Simulation summary

FeNiAl2 in P4/mmm, #123 | r²SCAN | near-Fermi-level density of states (DOS, window half-width ≈ 0.4 eV) 0.585 states/eV per atom
ScPb2BiO6 in P21/c, #14 | HSE06 | E_form -1.58 eV/atom